8-cation-layer α-Al<sub>2</sub>O<sub>3</sub>(0001) slab (corundum, R-3c) in vacuum, planes indexed in a 4.8 × 4.8 × 13.0 Å lattice, strained by -2% along both in-plane axes, bare surfaces by r2SCAN+rVV10 (remark: this method missed its lab check) => interlayer relaxation between cation layers 1 and 2 relative to the bulk (numbered from the surface, averaged over both faces) -19.4 %, interlayer relaxation between cation layers 2 and 3 relative to the bulk (numbered from the surface, averaged over both faces) 3.0 %, interlayer relaxation between cation layers 3 and 4 relative to the bulk (numbered from the surface, averaged over both faces) 0.3 %, interlayer relaxation between cation layers 4 and 5 relative to the bulk (numbered from the surface, averaged over both faces) -0.3 %
free-standing (010) slab of nonpolar orthorhombic (Pbcn) ZrO<sub>2</sub> with 8 cation layers, indices defined for lattice constants 5.0, 5.6, 5.2 Å, nothing adsorbed by r2SCAN+rVV10 (remark: this method missed its lab check; the Pbcn crystal isn't quite a minimum; the film left that phase as it relaxed, and what it became depends on the search) => interlayer relaxation between cation layers 1 and 2 relative to the bulk (numbered from the surface, averaged over both faces) -5.2 %, interlayer relaxation between cation layers 2 and 3 relative to the bulk (numbered from the surface, averaged over both faces) -5.6 %, interlayer relaxation between cation layers 3 and 4 relative to the bulk (numbered from the surface, averaged over both faces) -6.0 %, interlayer relaxation between cation layers 4 and 5 relative to the bulk (numbered from the surface, averaged over both faces) -6.1 %
isolated slab with 6 metal-atom layers built from bulk antipolar Pbca HfO<sub>2</sub> in the (100) orientation, planes indexed in a 10.0 × 5.2 × 5.0 Å lattice, strained by -1.5% along both in-plane axes, bare surfaces by r2SCAN+rVV10 (remark: this method missed its lab check) => cation layer 1–2 spacing change vs. bulk (layer 1 on the higher-E<sub>vac</sub> side) 11.5 %, cation layer 2–3 spacing change vs. bulk (layer 1 on the higher-E<sub>vac</sub> side) -0.2 %, cation layer 3–4 spacing change vs. bulk (layer 1 on the higher-E<sub>vac</sub> side) 0.1 %, cation layer 4–5 spacing change vs. bulk (layer 1 on the higher-E<sub>vac</sub> side) 0.2 %, cation layer 5–6 spacing change vs. bulk (layer 1 on the higher-E<sub>vac</sub> side) -1.8 %
free-standing Hf<sub>0.5</sub>Zr<sub>0.5</sub>O<sub>2</sub> slab (parent phase: tetragonal P42/nmc, orientation: (100), cation layers: 4), 3.6 x 3.6 x 5.2 Å reference cell for hkl, interleaved Hf and Zr planes, uncovered surfaces by r2SCAN+rVV10 (remark: this method missed its lab check; the film left that phase as it relaxed, and what it became depends on the search) => interlayer relaxation between cation layers 1 and 2 relative to the bulk (numbered from the surface, averaged over both faces) -37.8 %, interlayer relaxation between cation layers 2 and 3 relative to the bulk (numbered from the surface, averaged over both faces) 46.0 %
isolated GeO<sub>2</sub>(100) slab of 6 cation planes built from the α-PbO<sub>2</sub>-like Pbcn phase, indices defined for lattice constants 4.3, 5.3, 4.8 Å, nothing adsorbed by r2SCAN+rVV10 (remark: this method missed its lab check) => interlayer relaxation between cation layers 1 and 2 relative to the bulk (numbered from the surface, averaged over both faces) -1.7 %, interlayer relaxation between cation layers 2 and 3 relative to the bulk (numbered from the surface, averaged over both faces) -0.2 %, interlayer relaxation between cation layers 3 and 4 relative to the bulk (numbered from the surface, averaged over both faces) 0.2 %
self-supporting (112)-cut sheet of tetragonal anatase (I41/amd) TiO<sub>2</sub> made up of 6 layers of cations, O → NH substitution, 1 per 29 Å² on each side by r2SCAN+rVV10 (remark: not checked against measurements) => interlayer relaxation between cation layers 1 and 2 relative to the bulk (numbered from the surface, averaged over both faces) -2.1 %, interlayer relaxation between cation layers 2 and 3 relative to the bulk (numbered from the surface, averaged over both faces) -0.4 %, interlayer relaxation between cation layers 3 and 4 relative to the bulk (numbered from the surface, averaged over both faces) -0.5 %
free-standing rock-salt (Fm-3m) MgO(100) slab with 8 cation layers, 4 adsorbed HF per face in a 2×2 cell (35 Å²) by r2SCAN+rVV10 (remark: not checked against measurements; it may have no barrier to the lower form; sensitive to the arrangement of H; only metastable) => cation layer 1–2 spacing change vs. bulk (layer 1 on the higher-E<sub>vac</sub> side) 8.1 %, cation layer 2–3 spacing change vs. bulk (layer 1 on the higher-E<sub>vac</sub> side) -1.0 %, cation layer 3–4 spacing change vs. bulk (layer 1 on the higher-E<sub>vac</sub> side) 0.3 %, cation layer 4–5 spacing change vs. bulk (layer 1 on the higher-E<sub>vac</sub> side) 0.1 %, cation layer 5–6 spacing change vs. bulk (layer 1 on the higher-E<sub>vac</sub> side) 0.1 %, cation layer 6–7 spacing change vs. bulk (layer 1 on the higher-E<sub>vac</sub> side) -0.1 %